{"formula": "PbBiFeTiO₆", "sg": "Imm2, #44", "xc": "r2SCAN+U", "energy above the convex hull [meV/atom]": 19, "D_calc [g/cm³]": 7.65, "formation energy E_f calculated with spin–orbit coupling (SOC) [eV/atom]": -1.948}